Calculated properties

W6C5 (C2/m) by DFT-r2SCAN -> mean bond length between the W site and its 5 nearest neighbours 2.195 angstrom